- AlCrHfRu [F-43m], +2.4% equibiaxial strain in (111), other strain components zero: SevenNet-0 (machine-learned potential) energy relative to the unstrained cell 20.38 meV/atom, mean in-plane stress, positive in tension 8.485 GPa
- Sr3Al2O6 [I4/mmm], -1.2% biaxial strain in the (100) plane: rigid-ion Morse (force field) volume 13 Å³ per atom
- Bi3Hg4K [P4/mmm]: PET-OMat-S (machine-learned potential) volume 34 Å³ per atom
- BBiMnO [Pmc2_1]: DFT-PBEsol volume 17 Å³ per atom
- ordered HgS0.5Se0.5 [R3m], ordered, space group R3m, 50% unlike pairs: DFT-r2SCAN energy relative to the R3m order with 25% unlike pairs 0.196 meV/atom
- PdTa4 [I4/m]: RPA@r2SCAN energy of formation -0.1 eV per atom
- AlHfInMgO6 [R3]: DD-r2SCANH theoretical smallest direct gap 6.559 eV
- FeGe2 [I4/mcm]: DFT (LDA) net moment 0.3 μB per atom